DFT results

Formula  Case  Theory  Remark  Result
clean Pt(111)  Si atom (in C3H9Si; bonded to 3 C, and to Pt of the surface) of the adsorbed product of the step SiHMe3 → SiMe3* + H*, coverage 0.94 per nm²  RPBE ΔSCF on r2SCAN+rVV10 geometries  not checked against measurements; the program warned about the relaxation's electronic state; the product may have lower forms  core-level Si 2p3/2 binding-energy shift (relative to Si bonded to H and 3 C in gaseous SiHMe3, after adding the adsorbate-free surface's work function) -1.32 eV
clean (010)-oriented NiSi surface (Pnma convention, b shorter than a and c)  Si atom (bonded to 2 Cl, and to 2 Si of the surface) of intact adsorbed SiCl2, coverage 0.89 per nm²  RPBE ΔSCF on r2SCAN+rVV10 geometries  not checked against measurements; the thin slab distorts; the surface is metastable, as it has a lower form; at best metastable, as a reacted form is lower  core-level Si 2p3/2 binding-energy shift (relative to Si bonded to 2 Cl in gaseous SiCl2, after adding the adsorbate-free surface's work function) -3.84 eV
hydroxylated (-111) surface of monoclinic ZrO2 with 4.5 bridging OH groups per nm²  Si atom (bonded to 2 H and 2 I, and to 2 O of the surface) of intact adsorbed SiH2I2, coverage 0.75 per nm²  PBEsol ΔSCF on r2SCAN+rVV10 geometries  not checked against measurements; at best metastable, as a reacted form is lower; a bond of the surface opens  core-level Si 2p3/2 binding-energy shift (relative to Si bonded to 2 H and 2 I in gaseous SiH2I2) -2.10 eV
fluorinated monoclinic HfO2(-111) surface (18.3 F/nm²)  Si atom (bonded to 3 H and Si; 1.5 Å above the adsorbate-free surface's top heavy atom) of intact adsorbed Si2H6, coverage 0.76 per nm²  r2SCAN ΔSCF on r2SCAN+rVV10 geometries  not checked against measurements; the surface is metastable, as it has a lower form  core-level Si 2p3/2 binding-energy shift (relative to Si bonded to 3 H and Si in gaseous Si2H6) 0.05 eV; initial-state part of the Si 2p3/2 shift (relative to Si bonded to 3 H and Si in gaseous Si2H6) 1.20 eV; final-state (screening) part of the Si 2p3/2 shift (relative to Si bonded to 3 H and Si in gaseous Si2H6) -1.15 eV
clean anatase TiO2(101) surface  Si atom (in SiH2; bonded to 2 H, and to 2 O of the surface) of the adsorbed product of the step SiH3* → SiH2* + H* (earlier: SiH3(NiPr2) dissociates at its bond to NiPr2), coverage 0.86 per nm²  PBEsol ΔSCF on r2SCAN+rVV10 geometries  not checked against measurements; the product may have lower forms  core-level Si 2p3/2 binding-energy shift (relative to Si bonded to 3 H and N in gaseous SiH3(NiPr2)) 0.45 eV
bare Cu(111)  Si atom (in SiH2; bonded to 2 H, and to 3 Cu of the surface) of the adsorbed product of the step SiH2Cl* → SiH2* + Cl* (earlier: SiH2Cl2 dissociates at its bond to Cl), coverage 1.14 per nm²  PBEsol ΔSCF on r2SCAN+rVV10 geometries  not checked against measurements; the product may have lower forms  core-level Si 2p3/2 binding-energy shift (relative to Si bonded to 2 H and 2 Cl in gaseous SiH2Cl2, after adding the adsorbate-free surface's work function) -4.55 eV
bare (100) face of TiN  Si atom (in SiH3; bonded to 3 H, and to 2 Ti of the surface) of the adsorbed product of the step SiH4 → SiH3* + H*, coverage 0.86 per nm²  r2SCAN ΔSCF on r2SCAN+rVV10 geometries  not checked against measurements; the program warned about the relaxation's electronic state; the product may have lower forms  core-level Si 2p3/2 binding-energy shift (relative to Si bonded to 4 H in gaseous SiH4, after adding the adsorbate-free surface's work function) -4.70 eV; initial-state part of the Si 2p3/2 shift (relative to Si bonded to 4 H in gaseous SiH4, after adding the adsorbate-free surface's work function) -1.57 eV; final-state (screening) part of the Si 2p3/2 shift (relative to Si bonded to 4 H in gaseous SiH4, after adding the adsorbate-free surface's work function) -3.13 eV
bare (100) face of MgO  Si atom (in a molecule with no bond to the surface; bonded to N and 3 C; one of 2 alike) of intact adsorbed SiMe3(NHSiMe3), coverage 0.71 per nm²  PBEsol ΔSCF on r2SCAN+rVV10 geometries  not checked against measurements  core-level Si 2p3/2 binding-energy shift (relative to Si bonded to N and 3 C in gaseous SiMe3(NHSiMe3)) -0.52 eV
bare (110) face of InP  Si atom (in Cl2HSi; bonded to H and 2 Cl, and to P of the surface) of reacted SiHCl3 (split into Cl2HSi (on P) and Cl (on In)), coverage 0.68 per nm²  r2SCAN ΔSCF on r2SCAN+rVV10 geometries  not checked against measurements; other products may be lower  core-level Si 2p3/2 binding-energy shift (relative to Si bonded to H and 3 Cl in gaseous SiHCl3) -2.26 eV; initial-state part of the Si 2p3/2 shift (relative to Si bonded to H and 3 Cl in gaseous SiHCl3) -0.10 eV; final-state (screening) part of the Si 2p3/2 shift (relative to Si bonded to H and 3 Cl in gaseous SiHCl3) -2.16 eV
NH2- and H-passivated Si(100)-2×1 (one of each per dimer, NH2 lining one side of the row and H the other)  Si atom (bonded to 3 Cl and Si) of intact adsorbed Si2Cl6, coverage 0.85 per nm²  r2SCAN ΔSCF on r2SCAN+rVV10 geometries  not checked against measurements  core-level Si 2p3/2 binding-energy shift (relative to Si bonded to 3 Cl and Si in gaseous Si2Cl6) -2.84 eV; initial-state part of the Si 2p3/2 shift (relative to Si bonded to 3 Cl and Si in gaseous Si2Cl6) -1.75 eV; final-state (screening) part of the Si 2p3/2 shift (relative to Si bonded to 3 Cl and Si in gaseous Si2Cl6) -1.09 eV
clean Ir(111)  Si atom (in SiH; bonded to H, and to 3 Ir of the surface) of the adsorbed product of the step SiH3* → SiH2* + H* (earlier: SiH4 dissociates at its bond to H), coverage 0.98 per nm²  r2SCAN ΔSCF on r2SCAN+rVV10 geometries  not checked against measurements; one H had left the Si atom beforehand, which the equation doesn't show; the product may have lower forms  core-level Si 2p3/2 binding-energy shift (relative to Si bonded to 4 H in gaseous SiH4, after adding the adsorbate-free surface's work function) -1.93 eV; initial-state part of the Si 2p3/2 shift (relative to Si bonded to 4 H in gaseous SiH4, after adding the adsorbate-free surface's work function) 1.92 eV; final-state (screening) part of the Si 2p3/2 shift (relative to Si bonded to 4 H in gaseous SiH4, after adding the adsorbate-free surface's work function) -3.85 eV
clean W(110)  Si atom (in Cl3Si; bonded to 3 Cl, and to 3 W of the surface) of the adsorbed product of the step SiCl4 → SiCl3* + Cl*, coverage 0.88 per nm²  r2SCAN ΔSCF on r2SCAN+rVV10 geometries  not checked against measurements; the product may have lower forms  core-level Si 2p3/2 binding-energy shift (relative to Si bonded to 4 Cl in gaseous SiCl4, after adding the adsorbate-free surface's work function) -3.97 eV; initial-state part of the Si 2p3/2 shift (relative to Si bonded to 4 Cl in gaseous SiCl4, after adding the adsorbate-free surface's work function) -1.02 eV; final-state (screening) part of the Si 2p3/2 shift (relative to Si bonded to 4 Cl in gaseous SiCl4, after adding the adsorbate-free surface's work function) -2.95 eV
bare (10-10) face of GaN  Si atom (bonded to 3 C and Cl) of intact adsorbed SiMe3Cl, coverage 1.01 per nm²  r2SCAN ΔSCF on r2SCAN+rVV10 geometries  not checked against measurements; at best metastable, as a reacted form is lower  core-level Si 2p3/2 binding-energy shift (relative to Si bonded to 3 C and Cl in gaseous SiMe3Cl) -0.12 eV; initial-state part of the Si 2p3/2 shift (relative to Si bonded to 3 C and Cl in gaseous SiMe3Cl) 1.09 eV; final-state (screening) part of the Si 2p3/2 shift (relative to Si bonded to 3 C and Cl in gaseous SiMe3Cl) -1.21 eV